Calculated properties

1. zircon lutetium orthovanadate, -1.5% biaxial strain parallel to (001): DFT (r2SCAN) (remark: doubtful) hole effective mass m$_{h}$* harmonically averaged over directions 6.350 mₑ
2. ordered Sn$_{0.75}$Si$_{0.25}$O$_{2}$ [I$\bar{4}$2m, no. 121], using the Zr$_{3}$SiO$_{8}$ cell parameters: DFT (r2SCAN) (remark: doubtful) hole effective mass m$_{h}$* harmonically averaged over directions 2.471 mₑ
3. Sc2BiSbS6 [Cm], on the lattice of Sc2BiSbSe6: r2SCAN+rVV10+SOC hole effective mass m$_{h}$* harmonically averaged over directions 0.698 mₑ
4. C$_{8}$H$_{4}$N$_{2}$S$_{2}$ [P2$_{1}$/c, no. 14], at p = 6 GPa: r2SCAN+rVV10 hole effective mass m$_{h}$* harmonically averaged over directions 1.559 mₑ
5. Cs$_{2}$BaPb$_{2}$Te$_{4}$ [C2/m, no. 12], +2.4% shear deformation between [001] and [010]: DFT (PBEsol) hole effective mass m$_{h}$* harmonically averaged over directions 0.992 mₑ, strain energy E$_{s}$ 0.497 meV atom⁻¹, shear stress component 0.166 GPa
6. PbGe4SiN8 [I-4]: DFT (r2SCAN) hole effective mass m$_{h}$* harmonically averaged over directions 1.418 mₑ, G$_{Hill}$ 85.39 GPa, Young's modulus E in the Hill approximation 222.6 GPa, second-order elastic constant C$_{11}$ 255.3 GPa, second-order elastic constant C$_{12}$ 160.2 GPa
7. Mg3Zn3SeTe5 [P3m1]: DFT (r2SCAN) hole effective mass m$_{h}$* harmonically averaged over directions 0.379 mₑ
8. HfGe7N8O4 [Imm2]: DFT (r2SCAN) (remark: doubtful) hole effective mass m$_{h}$* harmonically averaged over directions 0.624 mₑ
9. PbCdF4 [P4/mmm]: optPBE-vdW hole effective mass m$_{h}$* harmonically averaged over directions 2.410 mₑ
10. chalcopyrite magnesium silicon nitride, +2.4% biaxial strain parallel to (001): LAK (remark: doubtful) hole effective mass m$_{h}$* harmonically averaged over directions 1.475 mₑ
11. SrPb$_{2}$Te$_{3}$ [P$\bar{3}$m1, no. 164], using the SrSn$_{2}$Te$_{3}$ cell parameters: OFR2 hole effective mass m$_{h}$* harmonically averaged over directions 0.222 mₑ
12. Ca$_{2}$AuO$_{2}$Cl [R$\bar{3}$m, no. 166], +2% biaxial strain parallel to (0001): MS0 (remark: doubtful) hole effective mass m$_{h}$* harmonically averaged over directions 7.160 mₑ
13. RbLiGeF$_{6}$ [P312, no. 149]: hybrid DFT (HSE06) (remark: doubtful) hole effective mass m$_{h}$* harmonically averaged over directions 8.541 mₑ
14. CuGaSi2O6 [R3], +2% biaxial strain in the (0001) plane: DFT (PBEsol) (remark: doubtful: the gap is so narrow that the bands may be inverted) hole effective mass m$_{h}$* harmonically averaged over directions 3.840 mₑ
15. Cs$_{2}$InH$_{5}$ [P4/mmm, no. 123], uniaxially strained by -1% along [110]: DFT (r2SCAN) hole effective mass m$_{h}$* harmonically averaged over directions 0.807 mₑ, strain energy E$_{s}$ 0.133 meV atom⁻¹, axial stress under uniaxial loading (tensile positive) -0.145 GPa
16. AlVO$_{4}$ (aluminum vanadate) [Cmcm, no. 63]: DFT (r2SCAN) hole effective mass m$_{h}$* harmonically averaged over directions 1.935 mₑ
17. MgCd$_{3}$Zn$_{2}$Se$_{6}$ [Cm, no. 8], (001) plane strained biaxially by -1.5%, remaining dimensions unchanged: DFT (PBEsol) hole effective mass m$_{h}$* harmonically averaged over directions 0.264 mₑ, strain energy E$_{s}$ 4.987 meV atom⁻¹, average in-plane stress (σ$_{xx}$ + σ$_{yy}$)/2 (tensile > 0) -1.912 GPa
18. C20H18 [C2]: r2SCAN+D4 hole effective mass m$_{h}$* harmonically averaged over directions 3.160 mₑ
19. CaZnAsI [R$\bar{3}$m, no. 166], +5.4% shear deformation between [1$\bar{1}$00] and [0001]: DFT (LDA) hole effective mass m$_{h}$* harmonically averaged over directions 0.272 mₑ, strain energy E$_{s}$ 1.514 meV atom⁻¹, shear stress component 0.209 GPa
20. Ba$_{2}$LaTaO$_{6}$ [R$\bar{3}$, no. 148]: DFT (r2SCAN) (remark: doubtful: the cell's symmetry or starting geometry may have kept it from a lower structure) hole effective mass m$_{h}$* harmonically averaged over directions 1.878 mₑ
21. Rb2SnH5F [I4mm]: DFT (PBEsol) hole effective mass m$_{h}$* harmonically averaged over directions 0.949 mₑ, 50th-percentile optical transition energy 7.088 eV
22. SeS (selenium monosulfide) [P1, no. 1], +2% biaxial strain parallel to (001): rev-vdW-DF2 (remark: doubtful: it relaxed to a cell whose proportions differ from the given one's by over 8%) hole effective mass m$_{h}$* harmonically averaged over directions 0.436 mₑ, strain energy E$_{s}$ 1.008 meV atom⁻¹, average in-plane stress (σ$_{xx}$ + σ$_{yy}$)/2 (tensile > 0) 0.395 GPa
23. C$_{6}$H$_{4}$BCl$_{3}$N$_{2}$Te [C2/m, no. 12]: r2SCAN+D3(BJ) (remark: doubtful) hole effective mass m$_{h}$* harmonically averaged over directions 1.621 mₑ
24. BiGa$_{2}$AlN$_{4}$ [I$\bar{4}$, no. 82]: r2SCAN-L hole effective mass m$_{h}$* harmonically averaged over directions 1.262 mₑ